First-principles data

Au1 Pt3 Sn4 Sr2 [P-4m2, no. 115] by SevenNet-l3i5 (machine-learned potential) → average volume per atom 24.4 Å³ per atom